{"compound": "TaMoW₂Se₈ (tantalum molybdenum tungsten selenide)", "space_group": "Pmm2, #25", "method": "GFN1-xTB (tight binding)", "electronic DOS in a window of about ±0.4 eV centered on the Fermi energy [states/eV per atom]": 0.362, "polycrystalline shear modulus in the Voigt-Reuss-Hill approximation [GPa]": 31.97, "Hill Young's modulus EH [GPa]": 79.84, "maximum phonon frequency at Γ (simulation cell) [1/cm]": 300.7, "alloy formation enthalpy from the Pmm2 parent compounds TaW₃Se₈ and TaMo₃Se₈ [meV per atom]": 6.665, "ν (Hill average)": 0.249}
{"compound": "CuAg₃TiTe₄ (copper silver titanium telluride)", "space_group": "I222, #23", "method": "hybrid DFT (HSE06)", "absorption edge at α = 10 μm⁻¹ [eV]": 2.189, "reflectivity R(λ = 589 nm) [%]": 33.78, "589 nm refractive index": 3.748, "extinction coefficient κ (λ = 589 nm)": 0.307, "193 nm refractive index": 2.165, "extinction coefficient κ (λ = 193 nm)": 1.681}
{"compound": "MoCuAl4", "space_group": "P4/mmm", "system": "(101) surface, 10.1 Å film", "method": "DFT (PBEsol)", "work function φ [eV]": 4.4}
{"compound": "Pt₂Ge (platinum germanide)", "space_group": "P31m, #157", "system": "point defect Cu_Ge (site 1 of 2), 1 out of 9", "method": "vdW-DF3-opt1", "remark": "doubtful", "substitutional energy [eV]": 1.3}
{"compound": "Ba3Sc2Bi4", "space_group": "C2/m", "method": "hybrid DFT (HSE06)", "length of lattice vector a [Å]": 15.79, "cell parameter along the b axis [Å]": 4.940, "unit-cell edge length c [Å]": 10.78, "D_calc [g/cc]": 6.242, "mean distance to the closest neighbouring atom [Å]": 3.071, "conventional-cell β [deg]": 122.2}
{"compound": "RbSbO2", "space_group": "C2/c", "system": "(001) surface, 4.7 Å film", "method": "BEEF-vdW", "conduction band minimum below the vacuum level [eV]": 2.0}
{"compound": "Sc2Zn2O5", "space_group": "R3m", "system": "Pb substituting for Sc (5-fold site), 1 in 8", "method": "DFT (r2SCAN)", "length of lattice vector a [Å]": 3.382, "unit-cell edge length c [Å]": 34.12, "⟨d⟩ from the doped site to its 5 NNs [Å]": 2.187, "change in cell volume per atom [%]": 2.625}
{"compound": "InGa2As3", "space_group": "C2221", "system": "Cd substituting for Ga (site 1 of 2), 1 in 8", "method": "DFT (PBEsol)", "remark": "doubtful: it relaxed to a cell whose proportions differ from the given one's by over 8%", "theoretical gap between the highest occupied and lowest unoccupied levels [eV]": 0.000}